Formula & Symmetry & System & Functional & Remark & Result \\
\hline
PtNi3GeSi3 & No. 6 & ε_[100] = +2%, uniaxial & DFT-PBEsol & - & D(E) averaged from about 0.2 eV below to about 0.2 eV above EF 0.310 states/eV per atom; ΔE vs. the undeformed cell 2.196 meV per atom; uniaxial stress (tension positive) 2.553 GPa \\
Zr2Si3C3Sn2 & No. 156 & - & DFT-PBE & - & D(E) averaged from about 0.2 eV below to about 0.2 eV above EF 0.527 states/eV per atom \\
CaTiO2Te & No. 156 & under +2.25% shear between [0001] and [1-100] & BLYP & - & D(E) averaged from about 0.2 eV below to about 0.2 eV above EF 0.232 states/eV per atom \\
Mn3Co & No. 123 & +3% (001) biaxial strain, out-of-plane dimension fixed & DFT-PBE & doubtful & D(E) averaged from about 0.2 eV below to about 0.2 eV above EF 0.984 states/eV per atom; ⟨vF⟩ 2.027 10⁵ m/s; spin polarization near EF 56.94 %; maximum local spin moment 2.981 μB; ΔE vs. the undeformed cell 20.97 meV per atom; average of the two in-plane principal stresses (tension taken as positive) 8.858 GPa \\
Hf2MoN3 & No. 164 & - & DFT (r2SCAN) & - & D(E) averaged from about 0.2 eV below to about 0.2 eV above EF 0.442 states/eV per atom \\
RuPdNiSi6 & P3m1 & - & DFT-PBE & - & D(E) averaged from about 0.2 eV below to about 0.2 eV above EF 0.268 states/eV per atom \\
MoCo2Si6 & No. 164 & under 5 GPa pressure & DFT (LDA) & - & D(E) averaged from about 0.2 eV below to about 0.2 eV above EF 0.375 states/eV per atom \\
TiWAl4 & No. 38 & - & DFT-PBE & - & D(E) averaged from about 0.2 eV below to about 0.2 eV above EF 0.444 states/eV per atom \\